Simulation summary

crystal & case & functional & interatomic C-Al distance in the activated complex (bond made by the reaction) [angstrom] & interatomic In-F distance in the activated complex (bond made by the reaction) [angstrom] & interatomic In-C distance in the activated complex (bond cleaved by the reaction) [angstrom] & lower bound on the magnitude of the transition-state imaginary frequency [cm-1] \\
\hline
α-AlF3(01-12) at its fivefold-coordinated site & ligand transfer F* + In(CH3)3 → CH3* + InF(CH3)2, which hands CH3 to a top Al atom (originally bonded to 5 F), 1.92 nm² surface cell & r²SCAN+rVV10 & 1.98 & 2.59 & 2.83 & 24 \\